Calculated properties

Compound & Space group & Method & Remark & Bulk elastic modulus [GPa] \\
\hline
V4CrCo & #123 & PET-OMat-S (machine-learned potential) & - & 192 \\
Mg4Se3S & #160 & DFT (r2SCAN) & - & 38 \\
Cu3NiTe2Se2 & Cmm2 & DFT-PBEsol & - & 31 \\
MgPtGa3 & #107 & DFT-PBEsol & - & 86 \\
TaWCo4 & P-3m1 & EAM (force field) & - & 207 \\
AgIn4 & #139 & WC & - & 50 \\
PdNiAu6 & #139 & EAM (force field) & - & 169 \\
V2W6CN7 & P3m1 & MACE-MPA-0 (machine-learned potential) & - & 385 \\
CsKSnF6 & #156 & DFT-PBEsol & - & 24 \\
Pt2GaSi & #11 & PET-MAD-S 1.6 (machine-learned potential) & - & 146 \\
BaCu2Al & #194 & DFT-PBEsol & - & 54 \\
AgCrTe2 & #166 & MACE-MPA-0 (machine-learned potential) & - & 42 \\
V3CrAl5 & #44 & PET-OMat-S (machine-learned potential) & - & 120 \\
Y3Sb2Te & #164 & DFT-PBEsol & - & 65 \\
CaPd2Au4 & #139 & DFT-PBEsol & - & 136 \\
Nb7Rh6 & #166 & SevenNet-0 (machine-learned potential) & - & 201 \\
Zr3Ti3Sn2 & #6 & PET-OMAD-S (machine-learned potential) & - & 106 \\
VPt3Zn2 & #123 & MACE-MPA-0 (machine-learned potential) & - & 195 \\
HfAu4Hg & #12 & DFT-PBEsol & - & 138 \\
diniobium pentoxide (Nb2O5) & #12 & DFT-PBEsol & doubtful: a label or description may not fit the structure that was computed & 62 \\
Ir4Rh4Zn4AlIn3 & #215 & MACE-MPA-0 (machine-learned potential) & - & 170 \\
Zr2VCu3 & #166 & DFT (r2SCAN) & - & 115 \\
BaSrUCoO6 & #216 & DFT-PBEsol & - & 135 \\
zircon-type ScAsO4 & I41/amd & DFT (r2SCAN) & - & 163 \\